Simulation summary

When the reaction O-H* + SiMe2(C2H4CF3)(NMe2) → O-SiMe2(C2H4CF3)* + HNMe2 (SiMe2(C2H4CF3)(NMe2) = (dimethylamino)dimethyl(3,3,3-trifluoropropyl)silane) on a-HfO₂ (6.7 OH/nm²) (1.19 nm² cell) is calculated with r2SCAN+rVV10 (remark: this method missed its lab check on barriers; a higher saddle may lie on the way; one patch of a glass that a learned potential made), the reaction barrier from the adsorbed state is 0.95 eV and the ΔE‡ relative to the separated reactants is -0.41 eV.
When trimethylgallium adsorbed on a full inhibitor layer of aniline (bound by aniline → C6H6N* + ½ H2; 4.5 per nm²), less one molecule per cell, on pristine (100) surface of TiN (1.78 nm² cell, gas at 10 Pa) is calculated with transition-state theory on rev-vdW-DF2//r2SCAN+rVV10 (remark: not checked against measurements; with estimated vibrations), the log10(equilibrium coverage) of the molecularly adsorbed species at 250 °C, as a fraction of sites and with reactions neglected is -6.4.
When tricarbonyl(trimethylenemethane)ruthenium adsorbed on a full inhibitor layer of imidazole (bound by imidazole → C3H3N2* + ½ H2; 4.4 per nm²) on bare Ru(0001) (1.57 nm² cell, gas at 10 Pa) is calculated with transition-state theory on r2SCAN+rVV10 (remark: not checked against measurements; with estimated vibrations), the log10(equilibrium coverage) of the molecularly adsorbed species at 250 °C, as a fraction of sites and with reactions neglected is -8.3.
We ran r2SCAN+rVV10 on tricarbonyl(trimethylenemethane)ruthenium adsorbed on a full inhibitor layer of (dimethylamino)dimethyl(octyl)silane (bound by SiMe2(nOct)(NMe2) + H* → SiC10H23* + C2H7N; 2.8 per nm²) on a-SiO₂ (4.1 OH/nm²) (1.45 nm² cell) (remark: one patch of a glass that a learned potential made; the slab has a lower form) and found that its minimum molecule–inhibitor H–H distance is 2.16 angstrom, its Δz of the precursor's Ru from the undisturbed layer's top heavy atom, positive above it is -4.1 angstrom and its Q_Bader(adsorbate) is -0.02 e.